DFT results

Compound  Space group  System  Method  Average Fermi velocity [×10⁵ m/s]
PtIn  C2/m  r2SCAN structure, axes b < c < a  PBEsol  7.35